MACE-MPA-0 (machine-learned potential) run on rhombohedral Fe2O6SrTi (R3) finished: wavenumber of the lowest-lying optical phonon at the Brillouin zone centre (negative if imaginary) = 109.6 1/cm
PET-MAD-S 1.6 (machine-learned potential) run on hexagonal LaLi2 (P6/mmm) finished: wavenumber of the lowest-lying optical phonon at the Brillouin zone centre (negative if imaginary) = 119.7 1/cm
MACE-MPA-0 (machine-learned potential) run on rhombohedral CPb2Si (R3m) (remark: doubtful: it relaxed to a cell whose proportions differ from the given one's by over 8%) finished: wavenumber of the lowest-lying optical phonon at the Brillouin zone centre (negative if imaginary) = 40.47 1/cm
GGA-PBEsol run on tetragonal Al5BiP4 (I-4) finished: wavenumber of the lowest-lying optical phonon at the Brillouin zone centre (negative if imaginary) = 91.86 1/cm